Computed values

AuAlGeTe4 (I-4) (temperature: 600, bands: hse06, carriers: holes, doping: 19) was studied in phonons at Γ and the response to a field (r²SCAN+rVV10), where its static permittivity, as AMSET was given it equals 14.1 and its polar phonon's effective energy equals 18 meV.
Y2Mo4O15 (P21/c) was studied in phonons at Γ and the response to a field (r²SCAN), where its static permittivity, as AMSET was given it equals 8.7 and its polar phonon's effective energy equals 53 meV.